PbCd3Se2S2 (P1), P1 order with 68% unlike pairs | PBEsol | volumetric mass density: 5.939 g/cc | ⟨d_NN⟩: 2.575 angstrom | lattice parameter a: 7.977 angstrom | unit-cell edge length b: 8.239 angstrom | lattice constant c: 8.351 angstrom